First-principles data

r2SCAN meta-GGA gives a Ga atom (bonded to 5 O; 3.61 Å from the defect) at interstitial H (charge -1; as H on metal; nearest metals Ga at 1.7 Å, In at 2.0 Å, Ga at 3.3 Å, In at 3.3 Å and In at 3.4 Å) in amorphous In-Ga mixed oxide with a molar In-to-Ga ratio of 1:1 (remark: such values missed their lab check; a learned potential made the glass; usually not the lowest form at this charge) a quadrupole coupling C_Q of ⁷¹Ga of 20.9 MHz and a field-gradient asymmetry η of 0.71.
r2SCAN meta-GGA gives a Ga atom (bonded to 4 O; 3.08 Å from the defect) at interstitial H (charge -1; as a hydroxyl; nearest metals Zn at 2.5 Å, In at 2.7 Å, In at 2.7 Å, In at 2.9 Å and Ga at 3.1 Å) in amorphous In-Ga-Zn oxide (In:Ga:Zn = 4:2:3) (remark: such values missed their lab check; a learned potential made the glass; it may ionize in a larger cell; metals trap two of the electrons, and in HSE06 such forms are almost never as stable as charge +1) a quadrupole coupling C_Q of ⁷¹Ga of -23.7 MHz and a field-gradient asymmetry η of 0.19.
LAK on r2SCAN geometries gives a Ga atom (bonded to 4 O; to 5 O without the defect; 2.16 Å from the defect) at an O vacancy holding one H (charge +1; as H on metal; the missing O was bonded to 4 Ga; nearest metals Ga at 1.8 Å, Ga at 2.0 Å, Ga at 2.2 Å, Ga at 2.2 Å and Ga at 3.3 Å) in amorphous In-Ga oxide (In:Ga = 1:2) (remark: such values missed their lab check; a learned potential made the glass) a quadrupole coupling C_Q of ⁷¹Ga of 18.4 MHz.
r2SCAN meta-GGA predicts that a Ga atom (bonded to 4 O; 3.88 Å from the defect) at interstitial H (charge -1; as a hydroxyl; nearest metals Zn at 2.3 Å, Zn at 2.4 Å, Ga at 2.4 Å, Zn at 2.7 Å and Zn at 2.9 Å) in amorphous In-Ga-Zn oxide (In:Ga:Zn = 1:3:6) (remark: such values missed their lab check; a learned potential made the glass; metals trap two of the electrons, and in HSE06 such forms are almost never as stable as charge +1) has a quadrupole coupling C_Q of ⁷¹Ga of -11.9 MHz and a field-gradient asymmetry η of 0.62.
r2SCAN meta-GGA gives a Ga atom (neighbours O at 1.85, 1.86, 1.87 and 1.91 Å; nearest metal Zn at 2.88 Å; 2.62 Å from the defect) at an O vacancy (charge +2; the missing O was bonded to 3 Ga; nearest metals Ga at 2.3 Å, Ga at 2.6 Å, Ga at 2.8 Å, Ga at 2.8 Å and Zn at 2.9 Å) in amorphous 1:3:2 indium-gallium-zinc oxide (remark: such values missed their lab check; a learned potential made the glass) a quadrupole coupling C_Q of ⁷¹Ga of 26.5 MHz and a field-gradient asymmetry η of 0.27.
r2SCAN meta-GGA gives a Ga atom (bonded to 4 O at 1.83 to 1.87 Å) (the 3rd highest in coupling of 3 such) in amorphous Ga2O3 (defect-free, quenched sample 1) (remark: such values missed their lab check; a learned potential made the glass) a quadrupole coupling C_Q of ⁷¹Ga of -13.9 MHz and a field-gradient asymmetry η of 0.23.
r2SCAN meta-GGA predicts that a Ga atom (bonded to 4 O; 3.16 Å from the defect) at interstitial H (charge -1; as H on metal; nearest metals Zn at 1.6 Å, Zn at 1.9 Å, In at 2.5 Å, Zn at 2.7 Å and In at 2.8 Å) in a-InGaZnO4 model prepared by cooling at 3 K/ps (remark: such values missed their lab check; a learned potential made the glass; usually not the lowest form at this charge; includes a lasting rearrangement of the glass) has a quadrupole coupling C_Q of ⁷¹Ga of 10.8 MHz and a field-gradient asymmetry η of 0.59.
HSE06 on r2SCAN geometries predicts that a Ga atom (bonded to 4 O; 3.60 Å from the defect) at an O vacancy (charge +2; the missing O was bonded to 1 In, 1 Ga and 1 Zn; nearest metals Zn at 2.1 Å, Ga at 2.7 Å, In at 2.9 Å, Zn at 3.4 Å and Ga at 3.5 Å) in amorphous In-Ga-Zn oxide (In:Ga:Zn = 1:2:1) (remark: such values missed their lab check; a learned potential made the glass; includes a lasting rearrangement of the glass) has a quadrupole coupling C_Q of ⁷¹Ga of 23.6 MHz.
HSE06 on r2SCAN geometries gives a Ga atom (bonded to 4 O; 3.14 Å from the defect) at an O vacancy (charge 0; the missing O was bonded to 2 In and 1 Ga; nearest metals In at 1.5 Å, In at 1.6 Å, Ga at 2.9 Å, Ga at 3.1 Å and In at 3.4 Å) in amorphous 3:1:2 indium-gallium-zinc oxide (remark: such values missed their lab check; a learned potential made the glass; it may ionize in a larger cell; includes a lasting rearrangement of the glass) a quadrupole coupling C_Q of ⁷¹Ga of 10.9 MHz.
r2SCAN with semicore states predicts that a Ga atom (bonded to 4 O at 1.81 to 1.88 Å) (the higher in coupling of 2 such) in amorphous Ga-Zn mixed oxide with a molar Ga-to-Zn ratio of 1:2 (defect-free, quenched sample 1) (remark: such values missed their lab check; a learned potential made the glass) has a quadrupole coupling C_Q of ⁷¹Ga of 16.6 MHz.
LAK on r2SCAN geometries predicts that a Ga atom (bonded to 4 O at 1.83 to 1.92 Å) in amorphous 2:2:1 indium-gallium-zinc oxide (defect-free, quenched sample 7) (remark: such values missed their lab check; a learned potential made the glass) has a quadrupole coupling C_Q of ⁷¹Ga of 25.7 MHz.
r2SCAN with semicore states gives a Ga atom (bonded to 4 O at 1.81 to 1.85 Å) in amorphous Ga-Zn mixed oxide with a molar Ga-to-Zn ratio of 5:1 (defect-free, quenched sample 2) (remark: such values missed their lab check; a learned potential made the glass) a quadrupole coupling C_Q of ⁷¹Ga of 13.2 MHz.
LAK on r2SCAN geometries predicts that a Ga atom (bonded to 5 O; 3.81 Å from the defect) at interstitial H (charge -1; as a hydroxyl; nearest metals Zn at 2.4 Å, Zn at 2.5 Å, In at 2.7 Å, Zn at 2.9 Å and Zn at 3.3 Å) in amorphous 5:1:6 indium-gallium-zinc oxide (remark: such values missed their lab check; a learned potential made the glass; it may ionize in a larger cell; metals trap two of the electrons, and in HSE06 such forms are almost never as stable as charge +1) has a quadrupole coupling C_Q of ⁷¹Ga of -21.6 MHz.
LAK on r2SCAN geometries gives a Ga atom (bonded to 4 O; to 5 O without the defect; 2.58 Å from the defect) at an O vacancy (charge +2; the missing O was bonded to 3 Ga; nearest metals Ga at 2.1 Å, Ga at 2.6 Å, Ga at 2.7 Å, Ga at 3.1 Å and Ga at 3.4 Å) in amorphous In-Ga mixed oxide with a molar In-to-Ga ratio of 1:5 (remark: such values missed their lab check; a learned potential made the glass; includes a lasting rearrangement of the glass) a quadrupole coupling C_Q of ⁷¹Ga of 16.6 MHz.
LAK on r2SCAN geometries gives a Ga atom (bonded to 4 O; 2.46 Å from the defect) at interstitial H (charge -1; as a hydroxyl; nearest metals Ga at 2.5 Å, In at 2.7 Å, In at 3.0 Å, In at 3.0 Å and In at 3.3 Å) in amorphous In-Ga-Zn oxide (In:Ga:Zn = 3:1:1) (remark: such values missed their lab check; a learned potential made the glass; it may ionize in a larger cell; metals trap two of the electrons, and in HSE06 such forms are almost never as stable as charge +1; includes a lasting rearrangement of the glass) a quadrupole coupling C_Q of ⁷¹Ga of 10.0 MHz.
LAK on r2SCAN geometries predicts that a Ga atom (bonded to 4 O; 3.11 Å from the defect) at an O vacancy holding one H (charge +1; as H on metal; the missing O was bonded to 2 Ga and 1 Zn; nearest metals Zn at 1.9 Å, Ga at 2.1 Å, Ga at 2.2 Å, Ga at 3.2 Å and Zn at 3.2 Å) in amorphous Ga-Zn oxide (Ga:Zn = 1:1) (remark: such values missed their lab check; a learned potential made the glass) has a quadrupole coupling C_Q of ⁷¹Ga of 18.1 MHz.